DFT results

| formula | symmetry | system | theory | remark | total energy with respect to the P63/mmc structure [meV per atom] |
|---|---|---|---|---|---|
| 3R-indium monoselenide | - | - | PBE+D3(BJ) | - | -2.19 |
| B1-MoN | Fm-3m | - | PET-OMAD-S (machine-learned potential) | - | 385.2 |
| C | Fd-3m | - | LDA (VWN) | doubtful: it includes the strain energy of another functional's geometry | -10.65 |
| ordered Mg0.5Zn0.5 | Pm-3m | - | DFT-LDA | doubtful: it includes the strain energy of another functional's geometry | 16.25 |
| bcc magnesium | - | - | revPBE | doubtful: it includes the strain energy of another functional's geometry | 16.90 |
| nickel antimonide | F-43m | - | MACE-MPA-0 (machine-learned potential) | - | 461.4 |
| orthorhombic perovskite calcium manganite | - | - | CHGNet 0.3.0 (machine-learned potential) | not the ground state | -70.81 |
| antifluorite sodium sulfide | Fm-3m | - | DFT-LDA | doubtful: it includes the strain energy of another functional's geometry | -86.33 |
| PtAg | Pm-3m | - | GGA-PBE | doubtful: it includes the strain energy of another functional's geometry | 204.1 |
| SrMg2 | Fd-3m | - | r²SCAN | doubtful: it includes the strain energy of another functional's geometry | 3.18 |
| B2 AuZn | - | - | SevenNet-l3i5 (machine-learned potential) | - | -27.25 |
| copper(II) selenide | Fm-3m | - | GGA-PBEsol | doubtful: it includes the strain energy of another functional's geometry | 17.23 |
| B1 zirconium nitride | - | - | SCAN | doubtful: it includes the strain energy of another functional's geometry | -41.08 |
| L10 iron palladium | - | - | GGA-PBEsol | - | -76.27 |
| B1 hafnium nitride | - | - | PET-OMAD-S (machine-learned potential) | - | -28.30 |
| cassiterite (tin dioxide) | - | - | GGA-PBE | doubtful: it includes the strain energy of another functional's geometry | -553.8 |
| tetragonal SrTiO3 | I4/mcm | - | LDA (VWN) | doubtful: it includes the strain energy of another functional's geometry | -56.71 |
| germanium-III | - | - | DFT-LDA | doubtful: it includes the strain energy of another functional's geometry | 96.67 |
| body-centered cubic silver | - | - | SCAN | doubtful: it includes the strain energy of another functional's geometry | 36.31 |
| platinum monobismuthide | Pm-3m | - | DFT-LDA | doubtful: it includes the strain energy of another functional's geometry | 254.4 |
| c-boron nitride | - | - | LDA (VWN) | doubtful: it includes the strain energy of another functional's geometry | -63.63 |
| cubic barium zirconate | - | initial space group R3m | SevenNet-l3i5 (machine-learned potential) | - | -53.62 |
| barium hydride | Fm-3m | - | PBE+D3(BJ) | doubtful: it includes the strain energy of another functional's geometry | 33.09 |